At the PBE level, Hf₃ZrCN₃ (I4mm) shows a cell parameter a of 4.582 Å, a lattice parameter c of 9.193 Å, a density of 11.71 g/cm3 and an average distance from each atom to its closest neighbor of 2.275 Å.
According to WC, SnP (tin monophosphide) (I4mm) has a D(E) averaged from about 0.2 eV below to about 0.2 eV above EF of 0.253 states/eV per atom and a mean magnitude of the group velocity on the Fermi surface of 13.47 10⁵ m/s.
At the rVV10 level, an ultrathin sheet of HfZrSe₄ (uniaxial strain of +3% parallel to the shortest primitive vector, no Poisson relaxation) shows an effective mass of electrons of 0.31 mₑ.
According to revPBE, HfNbV₂S₈ (P2/m) has a computed band gap of 0.0 eV.
According to SevenNet-l3i5 (machine-learned potential), KCuH₂O₂ (Amm2) has an atomic volume of 12 Å^3/atom.
According to r2SCAN, ZrGeO₄ (zirconium germanate) (Pmn2₁) (-1.5% isotropic strain within the (100) plane) has a reciprocal of the direction-averaged inverse hole effective mass of 1.751 mₑ, an energy relative to the unstrained structure of 6.362 meV atom⁻¹ and a half-trace of the in-plane stress tensor (compression negative) of -5.938 GPa.
According to PBE, Pd3Au (Pm-3m) (on the lattice of Ag3Au) has a min. optical phonon freq. at Γ (imag. as negative) of 87.22 cm⁻¹.
At the MACE-MPA-0 (machine-learned potential) level, AgIO₃ (silver iodate) (P6₃) (remark: without LO-TO splitting) shows a top zone-centre optical mode of 708 cm⁻¹.
At the PET-MAD-S 1.6 (machine-learned potential) level, ZrPtGe (F4̄3m) shows a vL (polycrystal) of 4.586 km s⁻¹, an isotropic aggregate VS of 2.281 km s⁻¹ and a Debye characteristic temperature from elastic data of 282.6 K.
According to MACE-MPA-0 (machine-learned potential), ScGaO₃ (C2/m) (remark: without LO-TO splitting) has a top zone-centre optical mode of 670 cm⁻¹.
According to HSE06@PBE, In2Ga2SSe3 (P3m1) (-1% biaxial strain in the (0001) plane) has a computed band gap of 1.3 eV.
According to r2SCAN+D4+SOC, Cs₂RbCl₃ (I4/mmm) has a computed Eg^dir of 5.315 eV.
At the PBE level, Cu₂NiSe₃ (P6̄m2) (1.5 GPa) shows a cell parameter a of 3.970 Å, a lattice parameter c of 17.21 Å, a density of 5.976 g/cm3, an average distance from each atom to its closest neighbor of 2.352 Å, a shortest bond length from Se to its first coordination sphere of 2.292 Å and a maximum first-shell Se–neighbour separation r_max of 2.468 Å.
According to PET-MAD-S 1.6 (machine-learned potential), GaAl₆NAs₆ (Cm) has a B0 of 76 GPa.
At the PBE level, an ultrathin sheet of AsSbSeTe₂ shows an enthalpy of formation of -0.1 eV per atom.
According to PBE, alpha-NaS (P-62m) (-3% uniaxial strain along [1-100]) has an effective mass of electrons of 0.38 mₑ.
According to PET-OMat-S (machine-learned potential), Pb₃Ge₂S₅ (R3̄m) has a min. optical phonon freq. at Γ (imag. as negative) of -89.38 cm⁻¹.
At the PBE level, CsReS4 (I41/amd) shows a computed Eg^dir of 1.267 eV.
According to revPBE, a sheet of CoTe2 has a vacuum work function of 4.8 eV.
At the PBEsol level, vacancy-ordered double perovskite caesium hexachloroplatinate (-0.75% isotropic strain within the (001) plane) (remark: doubtful) shows a reciprocal of the direction-averaged inverse hole effective mass of 3.189 mₑ.
At the PBE level, CdAs₂O₆ (cadmium metaarsenate) (P3̄1m) shows a computed Eg^dir of 2.213 eV.
At the AM05 level, HfZr₃O₈ (P4̄m2) (+2.25% isotropic strain within the (100) plane) shows an atomic volume of 11 Å^3/atom.
At the PBEsol level, InAl₂As₂Sb (Imm2) (using the GaAl₂As₂Sb cell parameters) shows a computed Eg^dir of 0.509 eV.
Experiment gives Ba (bcc, Im-3m) a Poisson's ratio of 0.28 (polycrystal, derived from measured elastic moduli). At the PBE level, fcc barium metal shows an elastic stiffness constant C44 of 9.51 GPa and a Poisson's ratio (Voigt–Reuss–Hill average) of 0.295.